First-principles data

compound	space group	theory	result
K2CeAcTe4	P2/m	r2SCAN+rVV10	conduction-band effective mass 30.00 m_0
Sr2YZn6	P6/mmm	r2SCAN	450 nm reflectance 52 %; 550 nm reflectance 67 %; 633 nm reflectance 71 %; 650 nm reflectance 71 %
K3Y2PuO6	C2/m	r2SCAN	conduction-band effective mass 31.00 m_0
NiCo2SiO4	Cm, No. 8	r2SCAN+U	saturation magnetization 0.77 T